Computed values

SrRh2P2 in I4/mmm, #139, on the lattice of BaRh2P2 / DFT-PBE / density of states within about 0.2 eV of the Fermi energy: 0.644 states/eV per atom / Drude plasma energy ħω_p averaged over directions: 4.155 eV / ħω_p,ab: 4.221 eV / ωp ∥ c: 4.021 eV / direction-averaged resistivity scaling figure of merit (ρ0λ): 14.22 10⁻¹⁶ Ω m² / basal-plane resistivity scaling figure of merit (ρ0λ): 13.34 10⁻¹⁶ Ω m²
NbCo2Ni in P4/mmm, #123 / r²SCAN+rVV10 / density of states within about 0.2 eV of the Fermi energy: 0.327 states/eV per atom / mean Fermi velocity ⟨vF⟩: 3.612 10⁵ m/s / electron spin polarization in an energy window around EF: -78.03 % / maximum atom-resolved spin moment: 0.655 Bohr magnetons
sodium silicide in Fm-3m, #225 / vdW-DF-cx / density of states within about 0.2 eV of the Fermi energy: 0.760 states/eV per atom / mean Fermi velocity ⟨vF⟩: 6.333 10⁵ m/s / relative energy vs. the C2/c polymorph: 891.5 meV atom⁻¹
TaWSi4 in C2/m, #12, -1.5% uniaxial strain along [100] / BLYP / density of states within about 0.2 eV of the Fermi energy: 0.239 states/eV per atom
Ca2Sn2Se3Te3 in Cm, #8 / SCAN / density of states within about 0.2 eV of the Fermi energy: 0.181 states/eV per atom
diplatinum silicide in P6_3/mmc, #194 / DFT-PBEsol / density of states within about 0.2 eV of the Fermi energy: 0.408 states/eV per atom
Pt2Cd3Sn in R3m / DFT-PBE / density of states within about 0.2 eV of the Fermi energy: 0.460 states/eV per atom
Li4Au2GaPb in R3m, #160 / WC / density of states within about 0.2 eV of the Fermi energy: 0.292 states/eV per atom
face-centered cubic platinum / DFT-PBE / density of states within about 0.2 eV of the Fermi energy: 1.901 states/eV per atom / mean Fermi velocity ⟨vF⟩: 4.082 10⁵ m/s
SrAl4 in I4/mmm, #139, -1.5% biaxial strain in the (110) plane / PW91 / density of states within about 0.2 eV of the Fermi energy: 0.251 states/eV per atom / strain energy per atom: 3.761 meV atom⁻¹ / average in-plane stress (tensile positive): -1.853 GPa
Zn3Al5 in P2/m, on the lattice of Cd3Al5 / DFT-PBEsol (remark: doubtful) / density of states within about 0.2 eV of the Fermi energy: 0.401 states/eV per atom
Mg2YCAs in P4mm, #99, on the lattice of Mg2YCP / DFT-PBEsol / density of states within about 0.2 eV of the Fermi energy: 0.096 states/eV per atom
AuGa2 in Fm-3m / DFT-PBEsol / density of states within about 0.2 eV of the Fermi energy: 0.309 states/eV per atom / mean Fermi velocity ⟨vF⟩: 11.25 10⁵ m/s / Hill shear modulus: 19.76 GPa / E_Hill: 55.16 GPa / elastic constant C11: 104.9 GPa / elastic constant C12: 80.10 GPa
CdI2-type platinum diselenide, -4.5% biaxial strain in the (0001) plane, other dimensions held / DFT (LDA) / density of states within about 0.2 eV of the Fermi energy: 0.283 states/eV per atom
Zr2SeTe3 in P3m1, #156 / LAK (remark: doubtful) / density of states within about 0.2 eV of the Fermi energy: 0.170 states/eV per atom
FeBi2Se4, 2D sheet, +1.5% biaxial strain in its plane / revPBE / density of states within about 0.2 eV of the Fermi energy: 0.479 states/eV per atom / electron spin polarization in an energy window around EF: -88.46 % / maximum atom-resolved spin moment: 3.297 Bohr magnetons